DFT results

GGA-PBEsol predicts that intermetallic SrLiSn (P-6m2, #187) has a D(E) averaged from about 0.4 eV below to about 0.4 eV above E_F of 0.283 states/eV per atom. r²SCAN gives an O dopant on a C site (OC) (site 2 of 2) in Ta4AlC3 MAX phase (4.17% O) a D(E) averaged from about 0.4 eV below to about 0.4 eV above E_F of 0.319 states/eV per atom. HSEsol predicts that a neutral vacancy on the Ga sublattice (VGa) (site 1 of 5) in intermetallic Y2PdGa7 (P4mm, #99) (30-atom cell) has a D(E) averaged from about 0.4 eV below to about 0.4 eV above E_F of 0.276 states/eV per atom. DFT-LDA predicts that an In dopant on an Al site (InAl) (site 2 of 2) in Hf4Nb2Al3C3 (hafnium niobium aluminum carbide) (C2/c, #15) (1 in 6) has a D(E) averaged from about 0.4 eV below to about 0.4 eV above E_F of 0.355 states/eV per atom.